| compound | symmetry | case | functional | remark | result |
|---|---|---|---|---|---|
| Ti2AlN | #194 | Au diffusion by exchange with a vacancy, on Al's site, paired with a vacancy of Al | RPBE on r2SCAN geometries | not checked against measurements; activation energies built on it missed their lab check | migration barrier within the (001) plane 0.75 eV; highest transition-state energy among the impurity hops, referenced to the ground-state impurity–vacancy complex 0.59 eV |
| trimolybdenum silicide (Mo3Si) | #223 | Cl at a vacancy trap on the Si sublattice | PBEsol on rescaled r2SCAN geometries | not checked against measurements | log₁₀ cv for 50% Cl trapping at 100 °C (cv in vacancies per host atom) -86.3; log₁₀ cv for 50% Cl trapping at 400 °C (cv in vacancies per host atom) -48.5; log₁₀ cv for 50% Cl trapping at 800 °C (cv in vacancies per host atom) -31.0 |
| SiH2I2* scission to SiHI2* + H* on Si-terminated RhSi (011) (MnP structure type, axis convention b < a < c) precovered by 10.1 F nm⁻² | - | 1.58 nm² cell | optB88-vdW//rev-vdW-DF2 | the same calculation in rev-vdW-DF2 missed its lab check on clean surfaces' barriers; the layer has a lower arrangement that the search missed; the barrier may be too high, as the path starts above the reactants' lowest state; the surface itself rearranges; counts from the reactant's rearranged layer; the top may be too high, as its layer is in a higher form than the reactant's; may include a further rebuilding of the surface | TS energy vs. gas-phase reactant 0.64 eV |
| O vacancy near the amorphous La2O3/amorphous HfO2 interface | - | 4.9 Å into the amorphous La2O3 from interface 1, at a site bonded to 4 La, Fermi level at the VBM of amorphous La2O3, against O2 molecules | r²SCAN | one site in one model; a lower electronic state wasn't relaxed; not checked against measurements | formation energy for a defect charge of 0 6.00 eV |